tetragonal CsMnP in P4/nmm by r2SCAN+rVV10 -> heat of formation -0.7 eV per atom
orthorhombic AgInSnSe<sub>4</sub> in Imma by r2SCAN+rVV10 -> heat of formation -0.5 eV per atom
rhombohedral ordered Mg<sub>0.75</sub>Zn<sub>0.25</sub>O in R-3m by DFT (r2SCAN) -> heat of formation -2.6 eV per atom
monoclinic Y<sub>6</sub>C<sub>2</sub>N in C2/m by r2SCAN+rVV10 -> heat of formation -0.7 eV per atom
hexagonal SnNb<sub>3</sub>O<sub>6</sub> in P6<sub>3</sub>/mcm by DFT (r2SCAN) -> heat of formation -2.3 eV per atom
tetragonal CaSiAs<sub>2</sub> in I-42d by DFT (r2SCAN) -> heat of formation -0.7 eV per atom
BaLa2Se4 in I-42d by r2SCAN+rVV10 -> heat of formation -2.4 eV per atom
hexagonal Zr<sub>5</sub>ZnSn<sub>3</sub> in P6<sub>3</sub>/mcm by DFT (r2SCAN) -> heat of formation -0.6 eV per atom
rhombohedral AlGeTe in R-3m by r2SCAN+rVV10 -> heat of formation -0.3 eV per atom
tetragonal CdSiN<sub>2</sub> in I-42d by DFT (r2SCAN) -> heat of formation -0.7 eV per atom
Bi2W2O9 in Pbcn by DFT (r2SCAN) -> heat of formation -2.0 eV per atom
trigonal ZnMnSnF<sub>6</sub> in P-31c by r2SCAN+U -> heat of formation -2.6 eV per atom